First-principles data

1. C8H6CaO5 (P21/c): r2SCAN + spin-orbit coupling valence spin splitting 0.00 meV, valence spin splitting coefficient α 0.00 eV Å, conduction spin splitting 0.00 meV, conduction spin splitting coefficient α 0.00 eV Å
2. NaMnPuCl6 (P-31c): r2SCAN+U energy above hull 21 meV/atom, density 3.66 g/cm³
3. Sr2Rh3PdGa4 (P-4m2): r2SCAN meta-GGA interband ε2 (3 eV) 8.5, interband ε2 (5 eV) 3.5
4. Sc6Zn5Ge (Cmmm): r2SCAN meta-GGA permittivity at 633 nm (ε1) 0.61, permittivity at 633 nm (ε2) 22
5. Na6CdSn2 (C2/m): r2SCAN meta-GGA nearest neighbours (Cd–Sn) 2.74 Å, nearest neighbours (Na–Sn) 3.17 Å, nearest neighbours (Na–Cd) 3.20 Å, nearest neighbours (Na–Na) 3.21 Å
6. MnNiCuAl (F-43m): r2SCAN meta-GGA formation energy -0.35 eV/atom
7. Y3Mg3RhAu2 (P-62m): r2SCAN meta-GGA reflectance (450 nm) 50 %, reflectance (550 nm) 59 %, reflectance (633 nm) 59 %, reflectance (650 nm) 58 %
8. Na2AgPbF8 (Cmmm): r2SCAN shifted to the HSE06 gap refractive index at 589 nm (along a) 1.70, refractive index at 589 nm (along b) 1.48, refractive index at 589 nm (along c) 1.56